Q: What does r2SCAN give for Mg3Pt5 (space group #65)?
A: The C11 is 213 GPa, the C12 is 148 GPa, the C13 is 130 GPa, the C22 is 241 GPa, the C23 is 135 GPa and the C33 is 242 GPa.

Task: estimate the r2SCAN result for Ba3Ir3In (space group #63).
Answer: occupation n_5p per Ba atom 6.0, occupied Ba 5p band centre relative to EF -13.74 eV, occupation n_5d per Ir atom 8.3, occupied Ir 5d band centre relative to EF -2.32 eV, occupation n_5s per In atom 1.5 and occupied In 5s band centre relative to EF -5.93 eV

Task: estimate the r2SCAN result for Hf3NbAl2C2 (space group P3m1).
Answer: perceptual lightness L* 73, a* (CIELAB colour) 2, color parameter b* 1 and CIE 1976 a,b chroma 2

Task: estimate the r2SCAN result for Mg2RhIr (space group Cm).
Answer: (ρλ)_max (worst transport axis) 28.8 ×10⁻¹⁶ Ω m²

Q: What does r2SCAN+rVV10 give for RbHg3Cl7 (space group #12)?
A: The occupation n_4p per Rb atom is 6.0, the barycentre of the filled part of the Rb 4p band referenced to the valence band edge Ev is -8.82 eV, the occupation n_5d per Hg atom is 9.9, the barycentre of the filled part of the Hg 5d band referenced to the valence band edge Ev is -5.43 eV, the occupation n_3p per Cl atom is 5.6 and the barycentre of the filled part of the Cl 3p band referenced to the valence band edge Ev is -1.69 eV.

Task: estimate the r2SCAN result for Li2Pr2Ge3 (space group #63).
Answer: optical absorption per unit volume of a small spherical particle in water between 400 and 700 nm 12 μm²/μm³ and optical absorption per unit volume of a small spherical particle in water between 700 and 1350 nm 5.4 μm²/μm³

Q: What does r2SCAN give for BaUPO2 (space group Cmcm)?
A: The occupation n_3p per P atom is 4.0, the barycentre of the filled part of the P 3p band referenced to the valence band edge Ev is -1.45 eV, the occupation n_2p per O atom is 4.6 and the barycentre of the filled part of the O 2p band referenced to the valence band edge Ev is -4.25 eV.

Q: What does r2SCAN give for La2Fe14C (space group P42/mnm)?
A: The μ_0M_s is 1.68 T and the spin polarisation P(EF) is -35 %.
Experiment gives La2Fe14C (phase not stated) a saturation moment per atom of 1.62 μB (4.2 K, applied field up to 7 T).

Q: What does r2SCAN give for CaYMg6 (space group #38)?
A: The (ρλ)_max (worst transport axis) is 15.8 ×10⁻¹⁶ Ω m².

Q: What does HSE06 give for Zr2O(AsO4)2 (space group #64)?
A: The calculated band gap Eg is 6.20 eV.

Task: estimate the r2SCAN result for Na2CuHgF8 (space group #2).
Answer: hole effective mass along a direction 9° from [1−10] 15 m_e and m*h (∥ [11−1]) 29 m_e

Task: estimate the r2SCAN result for BaAg(SeO3)2 (space group C2/c).
Answer: first-neighbor distance r(Se–O) 1.67 Å, first-neighbor distance r(Ag–O) 2.13 Å and first-neighbor distance r(Ba–O) 2.79 Å

Q: What does r2SCAN give for SrCu4Au8 (space group #139)?
A: The unscreened Drude plasma energy is 5.10 eV, the smallest eigenvalue of the unscreened plasma frequency tensor is 4.40 eV, the localized surface plasmon resonance quality factor −ε1/ε2 at 633 nm is 1.0, the percentage of solar radiation absorbed by an opaque slab is 28 %, the visible light transmittance of a 10 nm film is 37 % and the bandwidth of hyperbolic dispersion is 0.00 eV.

Task: estimate the r2SCAN result for Ca5Al (space group #65).
Answer: principal EFG component Vzz at the Al site 1.42 ×10²¹ V/m², EFG asymmetry parameter η at the Al site 0.32, modulus of the aluminum nuclear quadrupole coupling e²Qq/h 5.02 MHz and highest pure quadrupole resonance frequency of aluminum 1.48 MHz

Q: What does r2SCAN give for La2Ni3Ga (space group P63/mmc)?
A: The ε2^inter(0.5 eV) is 60, the ε2^inter(0.75 eV) is 49, the ε2^inter(1 eV) is 52, the ε2^inter(1.25 eV) is 36, the ε2^inter(1.5 eV) is 28 and the ε2^inter(2 eV) is 23.

Q: What does r2SCAN+U+rVV10 give for TlAgFeCl5 (space group #15)?
A: The electron m* at 12° relative to the a–b plane normal is 32 m_e and the effective mass of electrons along the crystallographic b axis is 33 m_e.

Q: What does HSE06 give for LaNpO2I2 (space group P4mm)?
A: The calculated smallest direct gap is 3.15 eV.

Task: estimate the r2SCAN result for Rb2Ni2PtS4 (space group #69).
Answer: calculated smallest direct gap 1.30 eV and calculated energy gap including spin-orbit interaction 1.17 eV

Q: What does r2SCAN+rVV10 give for K3Cu3Ta2S8 (space group #15)?
A: The barycentre of the filled part of the S 3p band referenced to the valence band edge Ev is -2.84 eV.

Q: What does r2SCAN give for La5Ni2Al3 (space group #63)?
A: The intensity reflection coefficient at 450 nm is 55 %, the intensity reflection coefficient at 550 nm is 60 %, the intensity reflection coefficient at 633 nm is 57 % and the intensity reflection coefficient at 650 nm is 57 %.

Task: estimate the r2SCAN+rVV10 result for Li2CaNpBr8 (space group #2).
Answer: μ_0M_s 0.095 T

Q: What does r2SCAN give for Y5AuZn2 (space group #140)?
A: The real part of the relative permittivity at 633 nm is -8.8 and the imaginary part of the dielectric function at 633 nm is 12.

Q: What does r2SCAN give for VCuZn (space group I4mm)?
A: The optical absorption per unit volume of a small spherical particle in water between 400 and 700 nm is 13 μm²/μm³ and the optical absorption per unit volume of a small spherical particle in water between 700 and 1350 nm is 5.6 μm²/μm³.

Task: estimate the r2SCAN result for La2Ni3Ru (space group R-3m) (remark: metallic, and in good metals electrons carry most of the heat).
Answer: bulk-to-shear modulus ratio 4.59, longitudinal sound velocity 4.14 km s⁻¹, speed of sound (transverse waves) 1.70 km s⁻¹, average sound speed v_avg 1.93 km s⁻¹, θ_Debye 224 K and minimum lattice thermal conductivity κ_min 0.64 W/mK

Task: estimate the r2SCAN+rVV10 result for TlTh2Se6 (space group #71).
Answer: mean atomic volume 28.5 Å³ per atom

Q: What does r2SCAN+U+rVV10 give for RbCuMnCl5 (space group C2/c)?
A: The magnetic moment is 0.50 Bohr magnetons per atom.

Task: estimate the r2SCAN+U result for mullite-type Bi2Fe2Al2O9.
Answer: electron effective mass for density of states calculations 6.5 m_e, 300 K effective density of conduction-band states NC 4.1e+20 per cm³, gap to the next-higher conduction band in the same spin channel 0.00 eV, effective mass of holes 6.1 m_e, hole DOS mass mdh 8.5 m_e and NV (300 K) 6.2e+20 per cm³

Task: estimate the r2SCAN+rVV10 shifted to the HSE06 gap result for C6H10Cl2CuN14 (space group #14).
Answer: E_onset (direct absorption, α = 1/μm) 3.45 eV, calculated onset energy in excess of the band gap Eg 0.40 eV, E_onset (direct absorption, α = 10/μm) 3.45 eV, α_dir(589 nm) 0.00 per μm and η_max of an ideal 0.5 μm thick solar cell (direct transitions only) 1.2 %

Q: What does r2SCAN give for CeFeSi-type TbTiGe?
A: The perceptual lightness L* is 74, the a* (CIELAB colour) is 2, the color parameter b* is -3 and the CIE 1976 a,b chroma is 4.

Q: What does r2SCAN give for Ba5PtAg2O (space group #36)?
A: The ωp is 1.56 eV, the RMS Fermi velocity is 2.50 ×10⁵ m/s, the resistivity–mean free path product (ρλ) is 54.7 ×10⁻¹⁶ Ω m², the min. plasma freq. is 1.41 eV, the maximum plasma frequency is 1.64 eV and the ρ × λ (best axis) is 50.8 ×10⁻¹⁶ Ω m².

Task: estimate the r2SCAN result for CaYIr (space group #216).
Answer: intensity reflection coefficient at 450 nm 36 %, intensity reflection coefficient at 550 nm 43 %, intensity reflection coefficient at 633 nm 62 % and intensity reflection coefficient at 650 nm 64 %

Task: estimate the r2SCAN+rVV10 result for Sn(OH)Br (space group #12).
Answer: mean atomic volume 18.4 Å³ per atom